Calculated properties

Calculations on the reaction Si-N + H2O → Si-OH + H-N of one molecule with one Si-N bond in amorphous SiCN:H dielectric whose H atomic fraction is 39% (represented by Si36N22C28H54) (at one 1.72 Å bond picked as typical, with the attacked Si bonded to 4 N, and the leaving N to 3 Si at angles of 120° and 127° to the bond) with transition-state theory on r2SCAN+rVV10 (remark: not checked against measurements; the glass is a bond-switching model; other bonds change too; the attacked bond doesn't fully break; no tunnelling or back reaction) yield a lg A at 900 °C (prefactor A in s⁻¹, incl. ZPVE contribution) of 10.6.